Calculated properties

Calculations on K2NaSbSe4 [I-42m, No. 121] with HSE06 yield a calculated minimum direct band gap of 2.28 eV, a calculated electronic band gap E_g with SOC included of 2.22 eV and a calculated direct band gap with SOC of 2.22 eV. Calculations on YNiZnGe2 [I-4m2] with r2SCAN yield a CIELAB lightness L* of 73, an a* value of 2, a CIELAB b* of 0.00 and a CIELAB chroma C* of 2. Calculations on LiCa2AuN2 (lithium calcium gold nitride) [P4_2/mnm, No. 136] with r2SCAN yield a K/μ of 1.80, a speed of longitudinal sound waves of 5.15 km s⁻¹, a transverse acoustic velocity of 2.91 km s⁻¹, a mean sound speed of 3.24 km s⁻¹, a θ_D of 381 K and a minimum lattice thermal conductivity of 0.96 W m⁻¹ K⁻¹. With r²SCAN+U, we obtain for Fr2LiMoF6 (francium lithium molybdenum fluoride) [Fm-3m, No. 225] a m(Mo) of 1.78 μ_B and a m(F) of 0.03 μ_B. Calculations on SrCaRu2O8 (strontium calcium ruthenium oxide) [P-3m1, No. 164] with HSE06 yield a maximum absolute local magnetic moment on Ru (atomic-sphere integration) of 0.81 μ_B and a maximum absolute local magnetic moment on O (atomic-sphere integration) of 0.27 μ_B. With r2SCAN, we obtain for YAg3Zn intermetallic [P2_1/m, No. 11] a CIELAB lightness L* of 88, an a* value of -1, a CIELAB b* of 5 and a CIELAB chroma C* of 5. Calculations on LiBiP2O7 [P2_1, No. 4] with r²SCAN shifted to the HSE06 gap yield a refractive index n for 589 nm light polarised at 34° to the c axis of 1.75, a refractive index n at 12° from [100] (λ = 589 nm) of 1.78 and an index of refraction along b at a wavelength of 589 nm of 1.79. Calculations on CaMnRh intermetallic [P4/nmm, No. 129] with r2SCAN yield a magnetic moment of 0.0 μB/atom. Calculations on Fe5Ni intermetallic [Cmmm, No. 65] with r2SCAN yield a calculated band-gap energy of 0.0 eV. Calculations on C16H22Cl2N2O6PdS2 [P-1, No. 2] with r²SCAN+rVV10 yield an E_hull of 232 meV per atom, a cohesive energy of the solid of 4.55 eV atom⁻¹ and a calculated density of 1.79 g/cm^3. With r²SCAN+rVV10, we obtain for Ba3Pt4Sb4 (barium platinum antimonide) [Immm, No. 71] a free-carrier plasma energy without interband screening of 3.17 eV, a minimum Drude plasma frequency over polarization directions of 1.92 eV, a first (lowest) plasmon energy of 11.67 eV, a −ε_1/ε_2 at 633 nm of 0.24, a solar absorptance α_s (opaque) of 49 % and a visible light transmittance of a 10 nm film of 41 %. With r²SCAN+U+rVV10, we obtain for NiHfCl6 (nickel hafnium chloride) [P-31c, No. 163] a volume per atom of 24 Å^3/atom. With r²SCAN+U shifted to the HSE06 gap, we obtain for CuCo3(PO4)4 [Pm, No. 6] a zero-frequency electronic refractive index of 2.24, a high-frequency dielectric constant of 5.01, a refractive index at 589 nm of 2.54, a long-wavelength birefringence of 0.510, an optical birefringence at 589 nm of 1.052 and a threshold energy for direct absorption of 1 per micrometer of 1.72 eV. Calculations on Mn2FeB2 (manganese iron boride) [P4/mbm, No. 127] with r2SCAN yield a 400–700 nm absorption cross section per volume of a sphere in water in the small-particle limit of 16 μm²/μm³ and a 700–1350 nm absorption cross section per volume of a sphere in water in the small-particle limit of 4.1 μm²/μm³. Calculations on CaLa2CrO6 [P-1] with r²SCAN+U yield an average Bader volume of Ca of 10.5 Å3, an average Bader volume of La of 18.6 Å3, an average Bader volume of Cr of 6.7 Å3 and an average Bader volume of O of 12.9 Å3. Calculations on Sc4AgIn3 intermetallic [P4/mmm, No. 123] with r2SCAN (remark: metallic, and in good metals electrons carry most of the heat) yield a K/μ of 2.08, a speed of longitudinal sound waves of 4.51 km s⁻¹, a transverse acoustic velocity of 2.44 km s⁻¹, a mean sound speed of 2.72 km s⁻¹, a θ_D of 290 K and a minimum lattice thermal conductivity of 0.67 W m⁻¹ K⁻¹. Calculations on Yb2Co12P7 (ytterbium cobalt phosphide) [P-6, No. 174] with r2SCAN yield an Yb 5d orbital occupancy per atom of 2.5, an Yb 4f orbital occupancy per atom of 13.6, an Yb 4f-band center vs. E_F (occupied states) of -0.44 eV, a Co 3d orbital occupancy per atom of 7.9, a Co 3d-band center vs. E_F (occupied states) of -2.32 eV and a P 3p orbital occupancy per atom of 3.7. Calculations on Ca2In intermetallic [Pnma, No. 62] with r2SCAN yield a CIELAB lightness L* of 81, an a* value of -3, a CIELAB b* of 2 and a CIELAB chroma C* of 4. With HSE06, we obtain for Sr3In2Si2 (strontium indium silicide) [Immm, No. 71] a calculated band-gap energy of 0.0 eV. With r2SCAN, we obtain for Cu3Ag2Zn4 intermetallic [C2/m, No. 12] an elastic stiffness C46 of -3.8 GPa. Calculations on Cs2SeCl4 [I4/mmm] with HSE06 yield a calculated band-gap energy of 3.4 eV. Calculations on La5Ga intermetallic [C2/m, No. 12] with r2SCAN yield an enthalpy of formation of -0.2 eV atom⁻¹. Calculations on C10H14O2 [P21/c] with r²SCAN+rVV10 yield a mean Bader charge on carbon atoms of 0.18 e, a mean Bader charge on hydrogen atoms of 0.04 e and a mean Bader charge on oxygen atoms of -1.17 e. Calculations on Nb5VIr2 intermetallic [P-4m2, No. 115] with r2SCAN yield an elastic stiffness C11 of 449 GPa, an elastic stiffness C12 of 128 GPa, an elastic stiffness C13 of 128 GPa, an elastic stiffness C33 of 448 GPa, an elastic stiffness C44 of 86.8 GPa and an elastic stiffness C66 of 87.7 GPa.